DFT-r2SCAN run on diffusion of the Si vacancy along the Σ11 (113)[1-10] symmetric tilt grain boundary in fluorite NiSi2 (remark: not checked against measurements) finished: point-defect segregation energy from bulk NiSi2 (negative if exothermic) = -0.31 eV